| formula | symmetry | case | theory | remark | ⁷⁵As isotropic hfcc [MHz] | ⁷⁵As anisotropic HFCC (A∥ − A_iso)/2 [MHz] |
|---|---|---|---|---|---|---|
| zinc-blende GaAs | F-43m | Ag on Ga's site, charge -1, spin 1/2, about C1 symmetry, nucleus: As with 3 Ga at 2.40 to 2.44 Å and 1 Ag at 2.51 Å, 4.06 Å from the atom with the most spin | DD-PBE0 on HSE06 geometries | sensitive to the k-mesh; the isotropic part lacks core polarization | 39.9 | 31.4 |